Calculated properties

YAl₂N₃ (space group P3̄m1) | r²SCAN+rVV10 | V/N: 10.3 Å³ per atom